Calculated properties

Hg2Mg4S2Te3Se in Cm by PBEsol (remark: doubtful: the gap is so narrow that the bands may be inverted) => m_h* (harmonic average over directions) 0.131 m_e
Cu2InAlS2Se2 in P1 by r2SCAN => m_h* (harmonic average over directions) 0.507 m_e
InGaV2O8 in P-1, triclinic, 2:2 superlattice by PBEsol (remark: doubtful) => m_h* (harmonic average over directions) 5.614 m_e
Mg2SnSiN4 in Pm, monoclinic, 2:2 superlattice by AK13 (remark: doubtful) => m_h* (harmonic average over directions) 1.317 m_e
AgAuGa2S4 in P2221, orthorhombic, 2:2 superlattice by PBEsol (remark: doubtful: the gap is so narrow that the bands may be inverted) => m_h* (harmonic average over directions) 0.169 m_e
CsRbCu2SSe in Amm2, orthorhombic, 1:1 superlattice by r2SCAN (remark: doubtful) => m_h* (harmonic average over directions) 0.594 m_e
Al2SbAs in P-421m, 2 + 2 superlattice by r2SCAN+D4 => m_h* (harmonic average over directions) 0.422 m_e, median photon energy hν for optical transitions 4.365 eV
SiGeS2Se2 in C2/m, monoclinic, 1:1 superlattice by SCAN+rVV10 => m_h* (harmonic average over directions) 1.435 m_e
KGaS2 in C2 by PBEsol (remark: doubtful) => m_h* (harmonic average over directions) 1.057 m_e
SnPbSb2O4ICl in Amm2, 1 + 1 superlattice by HSE06 => m_h* (harmonic average over directions) 1.257 m_e
Pt2SnGeO2 in Pc, monoclinic, 1:1 superlattice by r2SCAN (remark: doubtful) => m_h* (harmonic average over directions) 0.950 m_e
Mg2Zn2Cd2S4TeSe in Cm, 1 + 1 superlattice by PBEsol => m_h* (harmonic average over directions) 0.292 m_e
GaVO4 in I-4 by LDA+U (remark: doubtful) => m_h* (harmonic average over directions) 3.835 m_e
MgMnMo2O8 in P-1, 2 + 2 superlattice by SCAN+rVV10 (remark: not the ground state; doubtful) => m_h* (harmonic average over directions) 4.244 m_e
PbSnSSe in Cm by r2SCAN+rVV10 => m_h* (harmonic average over directions) 0.307 m_e
wurtzite MgS in P63mc by WC => m_h* (harmonic average over directions) 0.666 m_e, Voigt–Reuss–Hill shear modulus 16.71 GPa, polycrystalline Young's modulus (Hill) 45.54 GPa, c11 80.91 GPa, c12 48.02 GPa, c13 43.61 GPa